Computed values

formula  symmetry  case  functional  remark  electron mobility at 300 K (across the stress, on average) [cm²/(V s)]
AlBP2  P3m1  -2% uniaxial strain along [11-20]  PBEsol on HSE06 bands with spin–orbit coupling  doubtful  908.6